| Crystal | Space group | Functional | net spin moment [μB per atom] |
|---|---|---|---|
| LuZrCo2 | Fm-3m | r2SCAN | 0.33 |
| cubic intermetallic Os₂HfSn | Fm3̄m, #225 | r2SCAN+rVV10 | 0.00 |
| Mg3Be2(CN2)5 | C2/m | r2SCAN | 0.00 |
| K2Ba2GaGe2 | Pmmn | r2SCAN | 0.00 |
| orthorhombic scandium aluminum nitride (ScAl₂N₃) | Amm2, #38 | r2SCAN | 0.00 |
| Zn2SiO4 | I-42d | PBEsol | 0.00 |
| monoclinic sodium chromium technetium oxide (Na₂CrTcO₆) | P2₁/c, #14 | r2SCAN+U | 0.00 |
| NaCl-type ThGe | - | r2SCAN+rVV10 | 0.00 |
| monoclinic intermetallic V₂Pd₃Au | Cm, #8 | r2SCAN | 0.00 |
| orthorhombic GeF₂ | P2₁2₁2₁, #19 | r2SCAN | 0.00 |
| cubic actinium titanium oxide (AcTiO₃) | Pm3̄m, #221 | r2SCAN | 0.00 |
| cubic intermetallic HfNi₃ | Pm3̄m, #221 | r2SCAN | 0.00 |